compound & symmetry & system & functional & remark & result \\
\hline
CdGeO2Br2 & Pmm2, no. 25 & at 1.5 GPa & PBE+D3 & doubtful & density of states within about 0.2 eV of the Fermi level 0.026 states/eV per atom \\
HfLu & P-6m2, no. 187 & - & WC & - & density of states within about 0.2 eV of the Fermi level 1.234 states/eV per atom; mean Fermi velocity 2.825 10⁵ m/s \\